Simulation summary

With r2SCAN+D3(BJ), we obtain for CuC2N2Se2 in P-1 an E_f of 0.33 eV/atom.
Calculations on BaCu2GaGe in I-4m2 with GGA-PBEsol yield a bulk modulus B of 60 GPa.
With HISS, we obtain for Pb2CrO4 in I4/mmm (remark: without LO-TO splitting) a highest-frequency Γ mode without LO–TO splitting of 526 1/cm.
With BEEF-vdW, we obtain for AgCuGa2Te3S in Cm ((001) in-plane biaxial strain of +3%) a strain-induced change in total energy of 7.443 meV per atom and an average in-plane normal stress (+ tensile, − compressive) of 1.388 GPa.
Calculations on V4AuAlC2 in P-6m2 with HSE06 yield a mean density of states in a window of roughly ±0.2 eV centred on EF of 0.368 states/eV per atom.
With SevenNet-l3i5 (machine-learned potential), we obtain for Ba3InO in Pm-3m ((001) in-plane biaxial strain of +3%) a strain-induced change in total energy of 8.351 meV per atom and an average in-plane normal stress (+ tensile, − compressive) of 1.222 GPa.
With HSE06, we obtain for Be4Si3CN8 in C2 (under uniaxial strain of -3.6% in the [001] direction) a calculated smallest valence-to-conduction band gap at the same k-point of 4.981 eV.
Calculations on Ta2AsPO10 in P-4m2 with HSE12 yield a calculated bandgap energy of 5.69 eV.